Calculated properties

We ran r2SCAN on an O vacancy with added H and F near the interface of orthorhombic Hf0.5Zr0.5O2(100) on amorphous SiO2 (0.7 Å into the orthorhombic Hf0.5Zr0.5O2 from interface 1) (remark: one site in one model; its depth differs with its charge; not checked against measurements) and found that its binding energy (positive if bound) relative to a free H atom and a free F atom (charge 0 before and after) is 9.25 eV.

We ran HSE06 on an N vacancy with added H and F near the interface of Si3N4 on the polar faces of GaN (1.4 Å into the GaN from interface 1, the Ga face, (0001), of GaN against Si3N4) (remark: one site in one model; not checked against measurements) and found that its binding energy (positive if bound) relative to a free H atom and a free F atom (charge +3 before and after) is 9.52 eV, its binding energy (positive if bound) relative to a free H atom and a free F atom (charge +2 before and after) is 7.70 eV, its binding energy (positive if bound) relative to a free H atom and a free F atom (charge +1 before and after) is 6.31 eV, its binding energy (positive if bound) relative to a free H atom and a free F atom (Fermi level at the VBM of GaN) is 9.52 eV and its binding energy (positive if bound) relative to a free H atom and a free F atom (Fermi level at mid-gap of GaN) is 7.20 eV.